Simulation summary

Calculations on barium-site potassium in rhombohedral BaTiO3 (dopant-favourable growth limit, (Δμ_K, Δμ_Ba) = (-2.27, -5.62) eV with respect to the elements) with r²SCAN with HSE06 band edges (remark: not checked against measurements) yield a formation energy with Fermi level at valence band top (charge +1) of 1.11 eV, a formation energy with Fermi level at valence band top (charge -1) of 2.12 eV and a formation energy with Fermi level in mid gap of 0.14 eV.
Calculations on a substitutional vanadium impurity in Ge (at the measured lattice, charge -1, spin 1, about Td symmetry, nucleus: V with 4 Ge at 2.46 to 2.47 Å, part of the defect and with the most spin) with PBEsol on HSE06 geometries (remark: not checked against measurements) yield a quadrupole coupling eQVzz/h of ⁵¹V of 0.00 MHz.
With r2SCAN, we obtain for an O atom (bonded to 2 In and 2 Ga; to 1 In and 2 Ga without the defect; 3.00 Å from the defect) at an O vacancy with one H 2.1 Å away (charge -1; as H on metal; the missing O was bonded to 2 In and 1 Ga; the metals nearest to the vacant site are Ga at 1.6 Å, In at 2.0 Å, In at 2.2 Å, In at 3.7 Å and Ga at 3.7 Å) in amorphous In-Ga mixed oxide with a molar In-to-Ga ratio of 1:1 (remark: such values missed their lab check; a learned potential made the glass; it may ionize in a larger cell; metals trap two of the electrons, and in HSE06 such forms are almost never as stable as charge +1) a quadrupole coupling C_Q of ¹⁷O of 3.54 MHz and a field-gradient asymmetry η of 0.45.
Calculations on V_O defect in the interface region of a-ZrO2 on a-SiO2 (1.2 Å into the a-ZrO2 from interface 1) with TASK (remark: one site in one model; one charge is only metastable; the glass itself may hold the carrier; the defect moves or rebonds away from this site; a lower structure may be missing; the same calculation in HSE06 missed its lab check) yield a transition level above valence band of amorphous ZrO2 (+2/+1) of 4.77 eV.
Calculations on TaSi2 [P6222] (C40 structure, in shear on (11-20) along [0001], other stresses relaxed) with PBEsol (remark: the same calculation in r2SCAN missed its lab check) yield an ideal shear strength (first peak of the true stress) of 21.5 GPa.
With PBEsol, we obtain for Sr- and W-codoped o-HfO2 (Pca2₁), Sr at 6.25% and W at 6.25% of the cation sublattice (σ = 0, Hf28Sr2W2O64 SQS (one configuration), monodomain, direction 1 = longest axis, direction 3 = +P defined from the fluorite structure) (remark: not checked against measurements) an elastic constant C11 of 332 GPa, an elastic constant C22 of 365 GPa, an elastic constant C33 of 355 GPa, an elastic constant C23 of 125 GPa, an elastic constant C13 of 106 GPa and an elastic constant C12 of 132 GPa.
Calculations on Ir on Si's site in Ti5Si3 [P63/mcm] with r2SCAN (remark: not checked against measurements) yield a solution energy (against bulk Ir and bulk Si) of 0.77 eV.
With r²SCAN+rVV10, we obtain for the etch step HF(g) → F (on 1 Al) + H (on 1 O), with the surface's O-Al and O-Al parted (HF splitting its H-F bond, starting over Al and O) on amorphous Al2O3 slab carrying 7.2 F atoms per nm² of surface (cell area 1.11 nm²) (remark: not checked against measurements; one patch of a glass that a learned potential made; other bonds change too; the surface is metastable, as it has a lower form) an energy of the same dissociation (from the separated reactants to its lowest product found, which may be bonded otherwise than in the equation) of -2.09 eV.
With rev-vdW-DF2 on r²SCAN+rVV10 geometries, we obtain for one Mn atom adsorbed on 4% biaxially tensile-strained free-standing pristine monolayer 1H-WSe2 (remark: not checked against measurements; assumes that the spin changes freely) a barrier to pass through the sheet from its deepest site of 1.63 eV.
With HSE06 ΔSCF on r²SCAN+rVV10 geometries, we obtain for an N atom (in C10H24N3W; bonded to C and W, and to Hf of the surface) of the adsorbed product of the step O-H* + W(NtBu)2(NMe2)2 → O-W(NtBu)2(NMe2)* + HNMe2 on surface-hydroxylated m-HfO2(-111) (2.3 OH_t and 2.3 OH_br per nm²) (adsorbate coverage of 0.76 per nm²) (remark: its lab check passed, but had no case like this; the product may have lower forms) a core-level N 1s binding energy (from the vacuum level of the adsorbate-free surface, calibrated to one measured line) of 401.97 eV.
Calculations on the reaction Cl(g) → Cl(surface) on initially bare Si0.5Ge0.5(100), with buckled dimers (p(2×2)), after adsorbing 3.3 Cl per nm² (1.23 nm² cell) with rev-vdW-DF2//r²SCAN+rVV10 (remark: r2SCAN+rVV10 missed its lab check on metals; one random arrangement of the alloy) yield a mean reaction energy (from zero up to this coverage) of -3.80 eV.
Calculations on the nitrogen-vacancy pair (N(C)–Va(Si)) in 4H-SiC (hk configuration, C(h) and Si(k) sites, total magnetic moment 1 μ_B for q = -2 and 0 μ_B for q = -3) with DD-r²SCAN (remark: such barriers missed their lab check, and real ones can be far lower) yield a classical capture barrier from the configuration-coordinate curves (electron capture at charge -2) of 0.02 eV and a Marcus capture barrier (electron capture at charge -2) of 0.03 eV.
With r2SCAN, we obtain for an O atom (neighbours Ga at 1.79 Å (which has 3 O), Ga at 2.02 Å (5 O), Ga at 2.16 Å (5 O); 3.0 Å from the defect) at an O vacancy (charge +1; the missing O was bonded to 3 Ga; nearest metals Ga at 1.5 Å, Ga at 1.7 Å, Ga at 3.0 Å, Ga at 3.2 Å and Ga at 3.6 Å) in amorphous Ga-Zn mixed oxide with a molar Ga-to-Zn ratio of 5:1 (remark: not checked against measurements; a learned potential made the glass; this form is never the stable one in HSE06) an isotropic ¹⁷O hyperfine coupling of -27.5 MHz, a principal ¹⁷O hyperfine value (smallest in size) of -11.8 MHz, a principal ¹⁷O hyperfine value (middle in size) of -13.1 MHz and a principal ¹⁷O hyperfine value (largest in size) of -57.6 MHz.
With r²SCAN+rVV10, we obtain for a restructured form of adsorbate-free C54-TiSi2(001) after adsorbing 7.7 O per nm² (1.57 nm² supercell) (remark: a rebuilt layer, which a real surface needn't reach; from a provisional projection) a mean O-Ti ICOHP (added O bonded to 1 Si and 1 Ti) of -4.58 eV, a mean O-Ti bond order ICOBI (added O bonded to 1 Si and 1 Ti) of 0.72, a mean O-Si ICOHP (added O bonded to 1 Si and 1 Ti) of -9.76 eV and a mean O-Si bond order ICOBI (added O bonded to 1 Si and 1 Ti) of 0.86.
With r²SCAN ΔSCF on r²SCAN+rVV10 geometries, we obtain for a surface O atom (bonded to H and Zr, and to Hf of the adsorbate; 0.9 Å above the adsorbate-free surface's top heavy atom) beside intact adsorbed HfBr4 on hydroxylated monoclinic ZrO2(-111) surface (4.5 bridging OH/nm²) (adsorbate coverage of 0.75 per nm²) (remark: its lab check passed, but had no case like this; a bond of the surface opens) a core-level O 1s binding energy (from the vacuum level of the adsorbate-free surface, calibrated to one measured line) of 536.51 eV, a core-level O 1s binding-energy shift (relative to the substrate's own line) of 1.85 eV, an initial-state part of the O 1s shift (relative to the substrate's own line) of 0.81 eV and a final-state (screening) part of the O 1s shift (relative to the substrate's own line) of 1.04 eV.
Calculations on XeF2 on 1 ML CH3-capped Si(111) (one CH3 atop each top Si) (coverage 0.87 per nm², reacted: split into Xe (unbound), CH3F (with CH3 from the surface, unbound) and F (on Si), 2 Xe-F bonds opened) with HSE06-D3//r²SCAN+rVV10 (remark: not checked against measurements; other products may be lower) yield a reactive adsorption energy from the gas (negative if exothermic) of -4.84 eV.